{"compound": "In3Ru(100)", "space_group": "P42/mnm", "system": "7.0 Å film", "method": "r2SCAN", "mean distance to the nearest neighbour [Å]": 2.590, "distance between the film's outermost nuclei [Å]": 5.732, "shortest distance between two atoms [Å]": 2.351}
{"compound": "Be2LiNaAs2(11-20)", "space_group": "P-3m1", "system": "3.8 Å film", "method": "HSE06", "mean distance to the nearest neighbour [Å]": 2.394, "distance between the film's outermost nuclei [Å]": 3.352, "shortest distance between two atoms [Å]": 2.202}